Calculated properties

With r2SCAN, we obtain for BeZnSe2 [P3m1] (-3% uniaxial strain along [0001]) a lattice thermal conductivity (κ_xx + κ_yy + κ_zz)/3 at room temperature of 23.59 W/mK, a lattice thermal conductivity perpendicular to the c axis at room temperature of 25.72 W/mK, a κ_ph ∥ c at room temperature of 19.34 W/mK and an average κ_L at room temperature (isotopically pure) of 25.91 W/mK. Calculations on lead metaniobate (PbNb2O6) [#12] with r2SCAN (remark: doubtful) yield a lattice thermal conductivity (κ_xx + κ_yy + κ_zz)/3 at room temperature of 2.205 W/mK and an average κ_L at room temperature (isotopically pure) of 2.208 W/mK.